According to PBEsol ΔSCF on r2SCAN+rVV10 geometries, an F atom (bonded to N; one of 3 alike) of intact adsorbed NF3 on pristine anatase TiO2(101) (coverage 0.86 per nm²) (remark: its lab check passed, but had no case like this; at best metastable, as a reacted form is lower; less sure, as electrons probably drifted into a level that the hole pulls down) has a BE(F 1s) relative to E_vac of the surface prior to adsorption (single-line experimental calibration) of 693.84 eV.

According to r2SCAN with half a core hole, an O atom (neighbours Ga at 1.85 Å (which has 4 O), Ga at 2.02 Å (4 O), Ga at 2.06 Å (5 O), Ga at 2.13 Å (6 O)) in amorphous Ga-Zn-O with Ga:Zn = 5:1 (defect-free, quenched sample 8, 1 eV broadening, energy scale calibrated to ZnO's measured peak) (remark: such values missed their lab check; a learned potential made the glass) has a X-ray absorption onset E_onset at the O K edge (0.25 Mb criterion) of 533.19 eV, an intensity-weighted mean energy of the O K-edge absorption (528–548 eV) of 539.24 eV, an O K-edge NEXAFS peak position (1st of 3) of 535.1 eV, an absorption peak position E_peak at the O K edge (peak 2 of 3) of 539.1 eV and an energy position of peak 3 of 3 in the O K-edge absorption spectrum of 542.1 eV.

At the r2SCAN level, a Ga atom (bonded to 4 O; to 5 O without the defect; 2.88 Å from the defect) at an O vacancy holding two H (charge +2; as one H on metal and a hydroxyl; the missing O was bonded to 3 Ga; nearest metals Ga at 1.7 Å, Ga at 2.1 Å, Ga at 2.9 Å, Ga at 3.3 Å and Ga at 3.4 Å) in Ga2O3 in the amorphous state (remark: such values missed their lab check; a learned potential made the glass; the sign means little, as η is near 1) shows a ⁷¹Ga C_Q of 28.1 MHz and an asymmetry ηQ of the quadrupole coupling tensor of 0.93.

According to RPBE//rev-vdW-DF2, SiH2I2* → SiH2I* + I* on Ru/Si-terminated CsCl-type RuSi(110) with 14.4 Si/nm² preadsorbed (0.97 nm² cell) (remark: not checked against measurements; the surface itself rearranges) has a reaction energy E_rxn, non-interacting separate adsorbates of -0.68 eV.

At the HSE06 level, a defect pair of substitutional Si on the Hf site and substitutional Si on the Hf site (Si_Hf–Si_Hf) in HfZrO4 (Pc, monoclinic) (polar orthorhombic phase, Hf and Zr in alternate (001) planes, charge -1, spin 1/2, about C1 symmetry, nucleus: Zr with 8 O at 2.15 to 2.62 Å, with the most spin) (remark: hardly checked against measurements for such a metal; this charge is never the stable one; much of the isotropic part may be the PAW potential's error; the isotropic part is numerically unsure by about 3 MHz; the orbital term is left out, and may be large; the isotropic part lacks core polarization) shows a ⁹¹Zr principal hyperfine coupling constant of smallest magnitude of 77.8 MHz, an intermediate-magnitude principal value of the ⁹¹Zr hyperfine tensor of 131 MHz and a zirconium-91 principal hyperfine coupling (largest in magnitude) of 147 MHz.

At the HSE06 on r2SCAN+rVV10 geometries level, a free-standing (100) slab of cubic (Fm-3m) ZrO2 with 6 cation layers (with 2 H2O taken up on each face per 26 Å² cell) (remark: not checked against measurements; the film left that phase as it relaxed, and what it became depends on the search; sensitive to the arrangement of H; the k-mesh can miss a band edge) shows an ionisation energy I measured to the upper of the slab's two vacuum levels of 6.68 eV, an ionisation energy on the lower-vacuum-level side of 6.64 eV, an electron affinity of the surface with the higher vacuum level of 1.04 eV, an electron affinity (EA) on the lower-vacuum-level side of 1.00 eV and a theoretical band gap (counting any surface states) of 5.64 eV.

According to HSE06-D3(BJ)//r2SCAN+rVV10, the reaction AsH2* → AsH* + H* (decomposition of an adsorbed fragment; the group's H moves to a surface Ge atom that is bonded to its site, and its As atom bonds to a surface Ge atom that is bonded to its site) at neighbouring atoms of two dimers in one row (Ge-AsH2 and Ge-H) on otherwise unpassivated Ge(001)-(2×1) (2.56 nm² cell) (remark: r2SCAN+rVV10 missed its lab check on barriers) has an activation energy barrier (Ea) of 0.63 eV and a reverse barrier of 0.82 eV.

According to LAK on r2SCAN geometries, an O atom (bonded to 1 In and 3 Zn; 3.23 Å from the defect) at an O vacancy (charge 0; the missing O was bonded to 1 In and 3 Zn; nearest metals Zn at 1.5 Å, Zn at 1.7 Å, Zn at 1.8 Å, In at 2.8 Å and In at 2.9 Å) in amorphous In-Zn-O with In:Zn = 1:2 (remark: such values missed their lab check; a learned potential made the glass) has a NQCC C_Q for ¹⁷O of 2.49 MHz.

At the rev-vdW-DF2 level, Zn(CH2CH3)2 on a clean RuO2(110) slab (coverage 0.85 per nm², intact) (remark: the same calculation in r2SCAN+rVV10 missed its lab check; at best metastable, as a reacted form is lower in r2SCAN+rVV10) shows an adsorption energy, negative when adsorption is favourable of -1.40 eV.

According to r2SCAN, an O atom (bonded to 2 In and 1 Ga; 2.90 Å from the defect) at interstitial H (charge +1; as a hydroxyl; nearest metals Ga at 2.3 Å, Ga at 2.4 Å, Ga at 2.7 Å, Ga at 2.8 Å and In at 2.9 Å) in amorphous In-Ga-O with In:Ga = 1:1 (remark: not checked against measurements; a learned potential made the glass; without the cell's charged background, about 0.2 eV higher per unit of positive charge; with the core hole its sign may differ) has an initial-state chemical shift of the O 1s binding energy from its mean in the defect-free film of -0.39 eV and an initial-state ΔBE(O 1s) vs. the same atom without the defect of 0.08 eV.

According to r2SCAN+rVV10 on r2SCAN geometries, (100) cleavage of PdSi (Pnma, orthorhombic) (MnP-type structure, axes b < a < c, cut between atomic planes 0.83 Å apart, with Si outermost on both sides) (remark: not checked against measurements) has an unrelaxed cleavage energy (total for both faces) of 4.13 J m-2 and an ideal cleavage strength (rigid separation, estimated at the opening where the r2SCAN stress peaks) of 26.8 GPa.

According to r2SCAN, a Zn atom (neighbours O at 1.96, 1.98, 2.01, 2.08 and 2.28 Å; nearest metal Ga at 2.86 Å; 4.99 Å from the defect) at an O vacancy holding one H (charge 0; as H on metal; the missing O was bonded to 1 In, 1 Ga and 1 Zn; nearest metals Ga at 2.1 Å, Zn at 2.2 Å, In at 2.2 Å, Zn at 3.3 Å and Zn at 3.5 Å) in amorphous InGaZnO_x (In/Ga/Zn molar ratio 1/3/6) (remark: a learned potential made the glass; it may ionize in a larger cell; this form is never the stable one in HSE06) has a l = 0 component of the spin population in the atom's PAW augmentation sphere of 0.007 electrons, an atomic p spin population (PAW sphere) of 0.003 electrons and a d component of the site-projected spin magnetisation (PAW sphere) of 0.000 electrons.